r2SCAN run on TaWMoMn [#216] finished: ⟨q_Bader⟩(Ta) = 0.84 e, ⟨q_Bader⟩(W) = -0.14 e, ⟨q_Bader⟩(Mo) = -0.38 e, ⟨q_Bader⟩(Mn) = -0.31 e
r2SCAN run on Ca2Ni3Ga4 [#69] finished: g(E_F) = 0.50 per eV per atom
r2SCAN run on Zr4RhCu [#65] finished: Zr 4d partial density of states at the Fermi level per eV per Zr atom = 0.49, Rh 4d partial density of states at the Fermi level per eV per Rh atom = 0.33, Cu 3d partial density of states at the Fermi level per eV per Cu atom = 0.062
r²SCAN+rVV10 run on AgAlI4 [#82] finished: volume = 38.4 Å³ per atom
r2SCAN run on Ba2Au3Zn4Bi [P-4m2] finished: CIELAB lightness = 82, CIELAB a* = -4, b* (CIELAB color) = 4, C* = 5
r²SCAN+rVV10 run on Sr4CeTh3P8 [#166] finished: convex hull distance ΔE_hull = 1 meV per atom, crystal binding energy relative to isolated atoms = 5.32 eV per atom, theoretical density = 5.47 g/cm3, formation enthalpy with spin-orbit coupling = -1.597 eV per atom
r2SCAN run on La5Ir2Au2 [#64] finished: average QTAIM atomic volume of La = 23.1 Å3, average QTAIM atomic volume of Ir = 29.6 Å3, average QTAIM atomic volume of Au = 35.6 Å3
r²SCAN+rVV10 run on Rb3Pu2HfTe6 [#12] finished: number of 4p electrons per rubidium atom in filled states = 6.0, centroid of the occupied Rb 4p PDOS (E_F = 0) = -12.64 eV, number of 6d electrons per plutonium atom in filled states = 1.9, number of 5f electrons per plutonium atom in filled states = 5.6, centroid of the occupied Pu 5f PDOS (E_F = 0) = -0.91 eV, number of 5d electrons per hafnium atom in filled states = 2.7
r2SCAN run on Hf3Pt12Au [#123] finished: Hf 5d partial density of states at the Fermi level per eV per Hf atom = 0.15, Pt 5d partial density of states at the Fermi level per eV per Pt atom = 0.56, Au 5d partial density of states at the Fermi level per eV per Au atom = 0.26
r2SCAN run on SrPd4Ge [#12] finished: ΔE_f = -0.53 eV per atom
r2SCAN run on SrCaAg4In2 [#166] finished: unsigned quadrupole coupling constant (QCC) of Ca = 0.810 MHz, maximum calcium nuclear quadrupole resonance (NQR) frequency = 0.173 MHz, zz component of the In electric-field-gradient tensor in its principal axis system = 12.3 ×10²¹ V/m², In-site field-gradient asymmetry parameter = 0.00, unsigned quadrupole coupling constant (QCC) of In = 230 MHz, maximum indium nuclear quadrupole resonance (NQR) frequency = 38.3 MHz
r2SCAN run on KRu2O8 [C2/m] finished: Drude plasma frequency = 0.78 eV, RMS Fermi velocity = 0.82 ×10⁵ m/s, product of resistivity and mean free path = 69.5 ×10⁻¹⁶ Ω m², lowest Drude plasma frequency = 0.63 eV, ħω_p (max) = 0.89 eV, ρλ product along the best axis = 59.1 ×10⁻¹⁶ Ω m²